Simulation summary

rev-vdW-DF2 run on the reaction WOCl4* → WOCl3* + Cl* on Si-terminated tetragonal WSi2(112) precovered with 12.1 O per nm², 1.24 nm² cell (remark: the barrier may be far too high, as the path may not begin at the reactant's lowest pose; the surface itself rearranges; the layer rearranges into a higher form than its reference, and a lower one may exist; may include a further rebuilding of the surface; a lower path, on which other bonds change too, may exist) finished: tungsten-chlorine distance in the activated complex (bond being broken) = 2.62 Å, imaginary frequency of the transition state (magnitude, rigid slab) = 52 cm-1, transition-state net Bader charge of the adsorbate = -1.45 e, ZPE(TS) − ZPE(reactant state) = 0.00 eV